Calculated properties

Task: estimate the r2SCAN result for neutral antisite magnesium on the chromium sublattice in MgCr2Te4 (space group Fd-3m) (28-atom supercell) (remark: doubtful: the moment doesn't fit the electron count, so bands are partly filled on this k-mesh).
Answer: net μ_spin per cell 20.33 μB and largest local spin magnetic moment μ_spin 3.311 μB

Q: What does PBEsol give for Sb substituting for Te (next to 2 Cd, 1 Mg and 1 Zn) in Mg2CdZnTe4 (space group Cm) (1 in 16)?
A: The a-axis lattice constant is 16.78 Å, the b lattice parameter is 4.429 Å, the lattice constant c is 7.816 Å, the ⟨d⟩ from the doped site to its 4 NNs is 2.736 Å and the change in cell volume per atom is -0.202 %.

Task: estimate the r2SCAN result for wurtzite AlN (space group P63mc).
Answer: hole effective mass (harmonic mean over directions) 0.705 mₑ and median photon energy hν for optical transitions 9.785 eV

Task: estimate the PBEsol result for the (010) surface of Sr3InAlSi2 (space group Imm2) (4.8 Å thick film).
Answer: E_surf 0.77 J/m²

Task: estimate the PBEsol+DMFT result for V4N (space group Pm-3m).
Answer: maximum PM-phase persistent d-shell moment 0.435 μB, largest instantaneous d-shell magnetic moment 2.009 μB and quasiparticle mass enhancement 1/Z 1.397

Task: estimate the LDA result for bismuth incorporated on the molybdenum sublattice in Cr3Si-type Mo3Al (doped with 16.7% bismuth).
Answer: D(E) averaged from about 0.4 eV below to about 0.4 eV above EF 0.733 states/eV per atom

Task: estimate the HSE06 result for zirconium incorporated on the tantalum sublattice (3-fold site) in hexagonal perovskite Ba5Ta4O15 (site fraction 1/4).
Answer: theoretical maximum gap around the Fermi energy 3.701 eV, theoretical highest occupied to lowest unoccupied eigenvalue gap 0.000 eV, net μ_spin per cell 1 μB and largest local spin magnetic moment μ_spin 0.311 μB
When Ba5Ta4O15 (P-3m1) is measured, the band gap is 4.06 eV (undoped).

Q: What does r²SCAN+rVV10 give for the (101) surface of δ′-Ti2N (space group I4_1/amd) (11.2 Å thick film) (remark: doubtful: it includes the strain energy of another functional's geometry)?
A: The E_surf is 2.86 J/m².

Q: What does r2SCAN give for copper incorporated on the cobalt sublattice in Ru5Co (space group P-3m1) (doped with 25% copper) (remark: doubtful)?
A: The net μ_spin per cell is 4.931 μB.

Q: What does r²SCAN+SOC give for the (001) surface of Ca2PtAs2 (space group C2/m) (9.6 Å thick film)?
A: The electron work function is 4.28 eV.

Task: estimate the HSE06 result for the (10-10) surface of hexagonal U3O8 (11.7 Å thick film).
Answer: net spin moment 0.18 μB per atom

Task: estimate the r²SCAN+D3(BJ) result for a two-dimensional (2D) nanosheet of LiZnCl3 (space group Cmc2_1) (number of layers: 2).
Answer: me* 0.46 mₑ

Task: estimate the r²SCAN+SOC result for Zr6FeBi2 (space group P31m).
Answer: D(E) averaged from about 0.4 eV below to about 0.4 eV above EF 0.917 states/eV per atom

Q: What does LDA give for a (10-11)-oriented film of MgB2 (around 11 Å in thickness)?
A: The electron work function is 3.78 eV.

Task: estimate the PBEsol result for α-quartz GeO2 (space group P3_121).
Answer: theoretical maximum gap around the Fermi energy 3.358 eV and theoretical highest occupied to lowest unoccupied eigenvalue gap 3.358 eV
In the lab, it shows a band gap of 6.6 eV (hexagonal, quartz type).

Q: What does SevenNet-0 (machine-learned potential) give for Zr6GaO (space group R-3)?
A: The volume per atom is 20.0 A^3/atom.

Task: estimate the HSEsol result for a (11-20)-oriented film of CaCu2Al (approximately 10 Å thick, with Sn on the outermost Al sites).
Answer: electron work function 4.04 eV

Q: What does PBEsol give for a neutral copper vacancy defect in IrCuIn4 (space group P4/mmm) (supercell size: 24 atoms, reference: pure elements)?
A: The energy of formation is 0.33 eV.

Task: estimate the GFN1-xTB (tight binding) result for gold incorporated on the silver sublattice in Zr2AgSe4 (space group I4_1/amd) (site fraction 1/4).
Answer: D(E) averaged from about 0.4 eV below to about 0.4 eV above EF 1.938 states/eV per atom

Q: What does PBEsol give for a neutral Ni vacancy in Na4NiTeO6 (space group P-1) (48-atom cell, from the pure elements) (remark: doubtful)?
A: The energy of formation is 1.74 eV.

Q: What does r2SCAN give for a neutral osmium vacancy defect (site 2 of 2) in C14 Laves phase GdOs2 (36-atom supercell, Gd-rich conditions)?
A: The energy of formation is 1.54 eV.

Task: estimate the PBEsol+DMFT result for Nb substituting for Pt in Pt (space group Fm-3m) (6.25% Nb).
Answer: maximum PM-phase persistent d-shell moment 0.000 μB and largest instantaneous d-shell magnetic moment 1.694 μB

Task: estimate the r2SCAN result for Y5Sc4In4 (space group P-1).
Answer: D(E) averaged from about 0.4 eV below to about 0.4 eV above EF 0.980 states/eV per atom

Task: estimate the PET-OMAD-S (machine-learned potential) result for CaLaZnIn (space group F-43m).
Answer: polycrystalline P-wave velocity 3.599 km s⁻¹, isotropic aggregate VS 1.891 km s⁻¹ and θD from elastic constants 210.9 K

Task: estimate the r²SCAN+D3(BJ) result for PS2 (space group P-3m1).
Answer: D(E) averaged from about 0.4 eV below to about 0.4 eV above EF 0.342 states/eV per atom

Task: estimate the HSE06 result for Au substituting for Ag in La2AgCu (space group Pmn21) (1 in 8).
Answer: energy of substitution -1.21 eV

Task: estimate the r²SCAN+rVV10 result for the (10-10) surface of CoPtF6 (space group R-3) (5.8 Å thick film).
Answer: net spin moment 0.50 μB per atom

Task: estimate the r²SCAN+rVV10 result for Ga substituting for Zn (site 1 of 2) in CdZn2Se3 (space group P3m1) (1 in 8).
Answer: theoretical maximum gap around the Fermi energy 0.860 eV and theoretical highest occupied to lowest unoccupied eigenvalue gap 0.000 eV

Q: What does PBEsol give for CsPrS2 (space group R-3m) (remark: doubtful)?
A: The D(E) averaged from about 0.2 eV below to about 0.2 eV above EF is 1.615 states/eV per atom.

Q: What does TASK give for the (001) surface of AlP (space group P4_2/mnm) (11.7 Å thick film)?
A: The CBM depth below vacuum is 3.19 eV.

Task: estimate the r²SCAN+rVV10 result for the (100) surface of CoNi2Zn (space group I4/mmm) (7.1 Å film).
Answer: E_surf 2.34 J/m²

Q: What does MACE-MPA-0+D3(BJ) (machine-learned potential) give for RbKTlFeO4 (space group I-4) (remark: not the ground state)?
A: The elastic constant C11 is 90.92 GPa, the elastic constant C12 is 29.60 GPa, the elastic constant C13 is 35.80 GPa, the elastic constant C33 is 36.94 GPa, the elastic constant C44 is 18.78 GPa and the Γ-point frequency of the computational cell's topmost phonon branch is 613.0 cm⁻¹.